crystal & space group & method & total spin moment M$_{spin}$ with spin–orbit coupling (SOC) [μB per formula unit] \\
\hline
Mn$_5$(TeO$_3$)$_4$Cl$_2$ & #14 & r²SCAN+U+rVV10 & 5.00 \\
β-tungsten oxide (W$_{10}$O$_{29}$) & - & r²SCAN+U & 0.19 \\
Fe$_6$SnSi & #123 & r2SCAN meta-GGA & 14.90 \\